compound	system	method	remark	enthalpy of reaction at 298 K [eV]
the reaction Ru(cod)(CO)3(g) + 2 chd(g) → Ru(s) + 10/3 C6H6(g) + 3 CO(g) + 4 H2(g)	chd: 1,3-cyclohexadiene, cod: 1,5-cyclooctadiene	ωB97M-V with measured sublimation enthalpies	this method missed its lab check	0.68
reaction MoCp(CO)2(NO)(g) + 17/18 O3(g) → Mo(s) + 5/6 CpH(g) + 2 CO2(g) + 5/6 CO(g) + NO(g)	-	ωB97M(2) with measured sublimation enthalpies	the same calculation in ωB97M-V missed its lab check	-6.06
reaction Rh(CH2CHCH2)(CO)2(g) + 3/2 HCOOH(g) → Rh(s) + 3/2 CO2(g) + 3/2 C2H2(g) + 2 CO(g) + 5/2 H2(g)	-	ωB97M-V with measured sublimation enthalpies	this method missed its lab check	2.95